DFT results

* cubic ordered Mg0.125Zn0.875Se [F-43m, no. 216], Bi replacing Se, ordered alloy, 16e site, CN = 4 (Zn), mean bond 2.47 Å: DD-RSH-CAM distance from the Bi atom to its nearest neighbour, Zn (charge +3) 2.80 Å, displacement of the Bi atom from the lattice site (charge +3) 1.12 Å, distance from the Bi atom to its nearest neighbour, Zn (charge +2) 2.98 Å, displacement of the Bi atom from the lattice site (charge +2) 0.02 Å, distance from the Bi atom to its nearest neighbour, Zn (charge +1) 2.67 Å, displacement of the Bi atom from the lattice site (charge +1) 0.08 Å
* cubic ZnS, Bi replacing S: DFT (r2SCAN) distance from the Bi atom to its nearest neighbour, Zn (charge +2) 2.83 Å, displacement of the Bi atom from the lattice site (charge +2) 0.02 Å